Simulation summary

With r²SCAN with HSE06 band edges, we obtain for P on N's site in LiN3 [C2/m] (site 2d at 0 0.5 0.5, in equilibrium with the phases into which the crystal would decompose) a ΔHf (EF = E_VBM + Eg/2) of 5.06 eV.
Calculations on barium substituting for potassium in Li2KAsSe4 [I-42m, No. 121] (growth conditions most conducive to defect formation) with r²SCAN+rVV10 with HSE06 band edges (remark: further charges may be stable) yield a ΔHf (EF = E_VBM + Eg/2) of 0.10 eV.
With r²SCAN with HSE06 band edges, we obtain for sulfur substituting for oxygen in Y6SeO12 [R-3, No. 148] (Wyckoff position 18f (0.04, 0.18, 0.89)) (remark: further charges may be stable) a charge-state transition level (+3/+2) referenced to the VBM of 0.48 eV, a charge-state transition level (+3/+2) under the CBM of 3.44 eV, a charge-state transition level (+2/0) referenced to the VBM of 1.51 eV and a charge-state transition level (+2/0) under the CBM of 2.40 eV.
Calculations on N on O's site next to a vacancy of O in theta-Al2O3 [C2/m] with DFT-HSE06 yield a total spin moment for q = +3 of 0 μB, a total spin moment for q = +1 of 0 μB and a total spin moment for q = -1 of 0 μB.
With DFT-r2SCAN, we obtain for the (001) surface of Zn2SiO4 [I-42d] (ending in 2 O over half a plane of Zn and Si, from the bulk band edges) an electron affinity (EA) of 4.24 eV.
Calculations on Au2MgHF11 [P21/c, No. 14] with r²SCAN+rVV10 yield a minimum H–F interatomic distance of 0.98 Å, a minimum Au–F interatomic distance of 1.88 Å and a minimum Mg–F interatomic distance of 1.95 Å.
With r²SCAN+rVV10 with HSE06 band edges, we obtain for magnesium substituting for indium in In4CdAs4S [R3m, No. 160] (Wyckoff site 3a, (x, y, z) = (0, 0, 0.4), atomic chemical potentials minimizing the defect formation energy) an energy of formation for net charge 0 with the electron chemical potential at the VBM of 1.06 eV and an energy of formation for net charge -1 with the electron chemical potential at the VBM of 1.09 eV.
With DFT-r2SCAN, we obtain for AlGa7O12 [P-1, No. 2] a calculated VBM–CBM gap of 3.23 eV.
Calculations on Br migration by the interstitial mechanism in Ga2O3 (β-phase, charge -1) with DFT-HSE06 (remark: In r2SCAN a form with the displaced host atom further from the guest, or the host further rearranged, lies up to 0.2 eV below the lowest compact form; r2SCAN's value in the smaller cell, where this and the later corrections are taken, differs from the larger cell's by 0.21 eV; this method missed its lab check) yield a ΔEm ([0 1 0] direction) of 0.70 eV.
With r²SCAN+rVV10, we obtain for the (021) surface of CoC4N2H4Cl2 [Cmmm] (ending in 0.5 Cl (out of C2Cl) over 2 H, C2Cl0.5 (out of C2Cl) and CoN2) an E_surf of 0.31 J m⁻².
Calculations on a hydrogen interstitial defect paired with zinc substituting for gallium in zinc-blende gallium monophosphide with DFT-HSE06 yield a total spin moment for q = 0 of 0 μB and a total spin moment for q = -2 of 0 μB.
With DFT-r2SCAN, we obtain for a (100) slab of Zn4Se3S [P-43m, No. 215] (terminated by half a plane of Zn over 2 Se, from the bulk band edges) an electron affinity (EA) of 3.62 eV.
Calculations on an aluminum vacancy defect in AlInAs2 [R3m, No. 160] (growth conditions most conducive to defect formation) with r²SCAN+rVV10 with HSE06 band edges (remark: further charges may be stable) yield a ΔHf (EF = E_VBM + Eg/2) of 2.46 eV.
With DFT-r2SCAN, we obtain for a (001) slab of Ti2Zr2N3 [C2/m, No. 12] (terminated by Ti over N) a Δz of surface Ti (positive away from the slab center) of -0.10 Å.
With r²SCAN with HSE06 band edges, we obtain for a native oxygen interstitial in kieserite (MgSO4·H2O) (growth conditions most conducive to defect formation) an energy of formation for net charge +2 with the electron chemical potential at the VBM of 1.21 eV, an energy of formation for net charge +1 with the electron chemical potential at the VBM of 1.93 eV, an energy of formation for net charge 0 with the electron chemical potential at the VBM of 3.15 eV, an energy of formation for net charge -1 with the electron chemical potential at the VBM of 6.84 eV and an energy of formation for net charge -2 with the electron chemical potential at the VBM of 11.17 eV.
With DFT-HSE06, we obtain for a random solid solution of Ca0.108Mg0.892O [Fm-3m, No. 225] a calculated VBM–CBM gap of 6.26 eV.